D023 MgAg3 [I4/mmm] by r²SCAN (remark: metallic, and in good metals electrons carry most of the heat) → bulk over shear modulus 2.69, longitudinal sound speed 4.00 km/s, transverse sound speed 1.99 km/s, mean sound speed 2.23 km/s, Debye temperature 257 K, minimum lattice thermal conductivity 0.66 W/(m K)